## In2PbBr6 (R3)
PBEsol+D3(BJ) results
remark: doubtful: it includes the strain energy of another functional's geometry
formation energy: -0.9 eV per atom

## monoclinic PdK2O3 (No. 12)
SOGGA11 results
remark: doubtful
hole mass (harmonic mean over directions): 2.141 m_e

## orthorhombic Sn4VTa3 (No. 38)
r2SCAN results
density: 10.23 g/cm³
mean distance to the nearest neighbour: 2.811 Å
lattice constant a: 4.797 Å
lattice constant b: 4.799 Å
lattice constant c: 15.07 Å
mean distance from V to its 13 nearest neighbours: 3.014 Å

## Mg4Pt2GaSi (P-6m2)
r²SCAN-L results
volume: 17 Å³ per atom

## Ga5P4Sb (I-4m2)
MACE-MPA-0 (machine-learned potential) results
formation energy: -0.3 eV per atom

## trigonal Ti2Zr3VN6 (No. 164)
HSE06 results
formation energy: -1.6 eV per atom

## tetragonal AlB2N3 (No. 115), +0.5% equibiaxial strain in (001)
PET-OMAD-S (machine-learned potential) results
energy relative to the unstrained cell: 0.665 meV/atom
mean in-plane stress, positive in tension: 2.926 GPa

## InN (F-43m), +2.4% uniaxial strain along [111], other dimensions held
PBEsol results
energy relative to the unstrained cell: 6.522 meV/atom
uniaxial stress, positive in tension: 5.634 GPa